Calculated properties

When the reaction Si-N + CH3OH → Si-OCH3 + H-N of one molecule with one Si-N bond in a-SiOCN containing 11 at.% H (Si$_{40}$O$_{40}$N$_{18}$C$_{10}$H$_{14}$ cell) (molecule next to a bond of 1.72 Å taken as typical, not yet reacted, attacked Si having 2 O and 2 N neighbours, leaving N having 3 Si neighbours at 122° and 127° from the bond) is calculated with r2SCAN+rVV10 (remark: the glass is a bond-switching model), the distance between the attacked Si and the leaving N is 1.73 Å, the Si–O distance (attacked atom to the molecule's O) is 4.31 Å, the d(O_molecule–H_transferred) is 0.97 Å and the distance between the leaving-group nitrogen and the transferring hydrogen is 3.50 Å.